Calculated properties

crystal  space group  system  functional  ¹⁷O quadrupole coupling constant [MHz]  N↑ − N↓ in the atom's Voronoi cell [electrons]
monoclinic hafnium oxide  No. 14  complex of Hf-site Ti and N in an interstitial position, charge +2, spin 1/2, about C1 symmetry, nucleus: O with 1 N at 1.36 Å, 1 Ti at 2.22 Å and 2 Hf at 2.29 to 2.40 Å, 1.36 Å from the atom with the most spin  r2SCAN on HSE06 geometries  -11.6  0.118